Formula  Case  Method  Remark  Solute-induced increase in specific grain boundary resistance [fΩ m²]  Specific resistance [fΩ m²]  Mean reflection coefficient for electrons [%]  Area-normalized Landauer conductance [×10¹⁵ S/m²]
Cu at the Σ9 (114)[1-10] symmetric tilt grain boundary in fcc Ir  substituting for Ir, 0.8 solute atoms per nm²  LAK + Landauer transport  the same calculation in r2SCAN missed its lab check on pure metals' clean boundaries; a lower structure may exist; may not be converged  0.014  0.584  54.0  0.9254
Mg impurity at the bcc W Σ5 (310)[001] symmetric tilt GB  substitutional (W replaced), solute loading 3.15 atoms per nm²  PBEsol + SOC + Landauer transport  the same calculation in r2SCAN missed its lab check on pure metals' clean boundaries; may not be converged  0.59  1.83  59.6  0.3259